{"formula": "monoclinic Hf₂SnS₆", "sg": "C2/m, no. 12", "xc": "SevenNet-l3i5+D3(BJ) (machine-learned potential)", "mean atomic volume [Å³/atom]": 22}